DFT results

Within rev-vdW-DF2, Rh(CH2CHCH2)(CO)2* → Rh(CH2CHCH2)(CO)* + CO* on the (110) face of RhAl, Al/Rh-terminated, with 7.9 H nm⁻² preadsorbed (1.01 nm² surface supercell) is found to have a Rh–C distance in the transition state, breaking bond of 2.86 Å, a TS imaginary mode frequency with a frozen slab (absolute value) of 63 cm⁻¹, a net atomic Bader charges summed over the adsorbate in the transition state of -0.69 e and a zero-point energy contribution to the forward activation barrier of -0.01 eV.